DFT results

Fe4TiSi3 (P4/mmm)
functional: HSE06 hybrid DFT
frequency of the lowest Γ-point optical mode (negative values denote imaginary frequencies): 221.3 cm-1

zinc-blende HgSe (F-43m), -0.5% uniaxial strain along [111]
functional: r2SCAN meta-GGA
lattice constant a: 6.180 angstrom
density: 7.868 g/cm³
mean NN distance: 2.676 angstrom
minimum distance from Hg to its nearest neighbors: 2.676 angstrom
longest Hg–X distance (X = first-shell neighbor): 2.676 angstrom
mean transverse strain ε$_{trans}$: 0.162 %
measured: unstrained HgSe (F-43m): density = 8.25 g/cm³ (300 K); unstrained HgSe (zincblende, F-43m): a = 6.082 Å

orthorhombic Zn$_3$HgS$_3$Se (No. 38)
functional: MS0
mean atomic volume: 22 A^3/atom

Tl3TeBr (C2/m), +3% biaxial strain in the (100) plane
functional: GW (G0W0@HSE06)
computed E$_g$^dir: 1.225 eV

tetragonal Zr-Ga-Tl compound ZrGaTl$_2$ (No. 139)
functional: GGA-PBEsol
compression modulus: 85 GPa

orthorhombic RbNaH$_2$I$_4$ (No. 23)
functional: MACE-MPA-0 (machine-learned potential)
G$_{VRH}$: 2.50 GPa
aggregate Young's modulus Y (VRH): 6.80 GPa
ν (Hill average): 0.358
longitudinal sound speed in the polycrystalline material: 1.810 km/s
aggregate shear-wave velocity V$_S$: 0.852 km/s
Debye temperature from elastic constants: 85.52 K

LaCuBN (P4/nmm)
functional: r2SCAN meta-GGA
remark: doubtful: two programs disagree under PBEsol
length of lattice vector c: 7.843 angstrom

tetragonal Ni-Cu-Sn compound Ni$_2$CuSn (No. 139), +1% (001) biaxial strain
functional: r2SCAN meta-GGA
lattice constant a: 3.896 angstrom
length of lattice vector c: 6.826 angstrom
density: 9.605 g/cm³
mean NN distance: 2.590 angstrom
minimum distance from Cu to its nearest neighbors: 2.590 angstrom
longest Cu–X distance (X = first-shell neighbor): 2.755 angstrom